Crystal; Symmetry; System; Functional; Remark; Result
unsupported 6-cation-layer (010) slab cleaved from ferroelectric o-ZrO2 (Pca21); -; without surface passivation, polar axis along [001]; PBEsol on r2SCAN+rVV10 geometries; not checked against measurements; "γ_surf (mean of both faces) 1.7 J m⁻²; energy difference E − Em (m: bulk monoclinic P21/c phase) 529.0 meV per cation; bulk energy difference ΔE, parent phase minus monoclinic (P21/c) phase 52.3 meV per cation; absolute value of the vacuum-level discontinuity across the film 0.00 eV"
a free-standing (101) film of 8 cation layers cut from non-polar orthorhombic (Pbcn) HfO2; -; indexed on a 4.9 × 5.7 × 5.2 Å cell, bare; HSE06 on r2SCAN+rVV10 geometries; not checked against measurements; "γ_surf (mean of both faces) 1.6 J m⁻²; energy difference E − Em (m: bulk monoclinic P21/c phase) 586.4 meV per cation; bulk energy difference ΔE, parent phase minus monoclinic (P21/c) phase 65.5 meV per cation; absolute value of the vacuum-level discontinuity across the film 0.00 eV"
vanadium trialuminide(103); #139; outer planes as cut: Al/Al/V/Al at depths of 0.0/0.6/1.1/1.7 Å, axes: 3.8 × 3.8 × 8.3 Å; optB88-vdW//rev-vdW-DF2; not checked against measurements; γ_surf (at mid-range chemical potentials) 1.9 J m⁻²
a free-standing (100) film of 10 cation layers cut from tetragonal (P42/nmc) Hf0.5Zr0.5O2; -; indexed on a 3.6 × 3.6 × 5.2 Å cell, Hf and Zr in alternate planes, bare; PBEsol on r2SCAN+rVV10 geometries; "not checked against measurements; it may have no barrier to the lower form; only metastable"; "γ_surf (mean of both faces) 1.6 J m⁻²; energy difference E − Em (m: bulk monoclinic P21/c phase) 466.4 meV per cation; absolute value of the vacuum-level discontinuity across the film 0.00 eV"